{"formula": "CrP2 on 4H-SiC(000-1)", "xc": "r2SCAN", "interface energy [J/m²]": 1.81}
{"formula": "Pnnm InS(010) on P63/mmc WSe2(0001)", "xc": "r2SCAN+rVV10 with HSE06 band edges", "valence offset (film less substrate) [eV]": -1.44, "conduction offset (film less substrate) [eV]": -0.97}
{"formula": "NbAs(103)/SrCN2(01-12) interface", "xc": "r2SCAN+rVV10", "shortest distance across [Å]": 2.11, "interface dipole [eV]": 2.02}
{"formula": "C in place of Ge or Si at the interface of SiO2 on Si0.75Ge0.25(001)", "case": "1.66×10¹⁴ per cm²", "xc": "HSE06", "remark": "an idealized interface; this method failed its lab check", "segregation energy (from the interior of Si0.75Ge0.25) [eV]": -0.92, "potential step from the dopant (rise of SiO2's bands against Si0.75Ge0.25's) [eV]": 0.01}
{"formula": "Li as an interstitial at the interface of Ge on Si0.25Ge0.75(001)", "case": "1.59×10¹⁴ per cm²", "xc": "HSE06", "remark": "the alloy is an ordered stand-in", "segregation energy (from the interior of Si0.25Ge0.75) [eV]": 0.05, "segregation energy (from the interior of Ge) [eV]": -0.03, "partition energy (inside Ge less inside Si0.25Ge0.75) [eV]": 0.08}
{"formula": "La2Zr2O7(110)/Cu3VSe4(110) interface", "xc": "r2SCAN+rVV10", "work of separation [J/m²]": 0.80, "shortest distance across [Å]": 1.87, "interface dipole [eV]": -1.26}
{"formula": "cubic GaN(100)/RuTe2(100) heterojunction", "xc": "r2SCAN+rVV10 with HSE06 band edges", "valence offset (film less substrate) [eV]": -1.43, "conduction offset (film less substrate) [eV]": 0.87}
{"formula": "Im-3m Ta(110) on P-43m Cu3VSe4(110)", "xc": "r2SCAN+rVV10 with HSE06 band edges", "remark": "this method failed a lab check: a barrier's change between two metals on one substrate", "electron barrier [eV]": 0.35, "hole barrier [eV]": 1.35}
{"formula": "YAg on a GaN(0001) substrate", "xc": "r2SCAN with HSE06 band edges", "remark": "this method failed its lab check", "electron barrier [eV]": 0.59, "hole barrier [eV]": 2.56}
{"formula": "Ni(001) on ZrN(001) (rock salt structure)", "xc": "r2SCAN+rVV10", "work of separation [J/m²]": 3.28, "work of adhesion (at most twice the metal's surface energy) [J/m²]": 3.28, "contact angle [degrees]": 83, "spacing [Å]": 2.17}
{"formula": "AuGa on a GaN(0001) substrate", "xc": "r2SCAN", "interface energy [J/m²]": 1.26}
{"formula": "Ir(111) on La2SiO5(−101) (X1 oxyorthosilicate structure)", "xc": "r2SCAN+rVV10 with HSE06 band edges", "electron barrier [eV]": 3.51}